First-principles data

formula; space group; case; method; O vacancy formation energy E_vac at the surface [eV]
BaCaV2O7; Pnma; -; r2SCAN+U; 4.23
MgMn5O8; I-4m2; element: O, face: (1 1 0); r2SCAN+U; 2.11
double perovskite Ba2NiMoO6; -; element: O; r²SCAN; 2.60
pyrochlore Y2Mn2O7; -; -; r2SCAN+U; -0.97
V5O12; P21/c; -; r2SCAN+U; 1.34
orthorhombic yttrium tungstate; -; -; r²SCAN; 4.60
Sc2MoO6; P42/mnm; -; r2SCAN+U; 1.04
NiFe2O4; P4122; element: O; r2SCAN+U; 1.70
BaLu2O4; Pnma; -; r²SCAN; 5.64
ScMoO3; R-3; -; r2SCAN+U; 5.12
SrFe2Sb2O8; P21/c; -; r2SCAN+U; 1.48
Y2V3O9; P21; -; r2SCAN+U; 3.51
AlTaO4 (aluminum tantalate); Pbcn; -; r²SCAN; 6.37
VO (vanadium monoxide); Pmmn; -; r2SCAN+U; 5.44
SrV4O9; P4/n; element: O, face: (1 0 0); r2SCAN+U; 3.41
LiTaO2; P63/mmc; -; r²SCAN; 5.88
CeTeO5; C2/c; element: O, face: (1 0 0); r²SCAN; -0.01
SrNiTeO6; P312; -; r2SCAN+U; -0.26
AcVO4; I41/amd; -; r2SCAN+U; 4.72